First-principles data

cubic In2NSc6 (Fm-3m) by HISS => average DOS within approximately ±0.2 eV of the Fermi level 0.865 states/eV per atom
tetragonal AgGe2Hf (P4/nmm), (1 0 0) slab, 7.7 Å slab by r²SCAN+SOC => average DOS within approximately ±0.2 eV of the Fermi level 0.508 states/eV per atom